First-principles data

When Pt substituting for Si in β-SiC (q = +2, defect density 1×10²⁰ cm⁻³, without phonon-carrier scattering) is calculated with HSE06 (partly with r2SCAN force constants) + T-matrix and Boltzmann transport (remark: the same calculation in r2SCAN missed its lab check on dopants that give free carriers; from a small supercell, whose images affect the defect strongly), the lattice thermal conductivity at 300 K with defect scattering from the mass difference only is 177 W/(m·K).